Computed values

With r²SCAN ΔSCF on r²SCAN+rVV10 geometries, we obtain for an O atom (bonded to C, and to La of the surface; accepting an H bond from O) of intact adsorbed acetylacetone (enol) on La2O3(0001) (hexagonal phase, clean surface) (coverage 0.83 × 10¹⁴ cm⁻²) (remark: not checked against measurements; at best metastable, as a reacted form is lower) an initial-state part of the O 1s shift (relative to O bonded to C in gaseous Hacac) of -0.54 eV.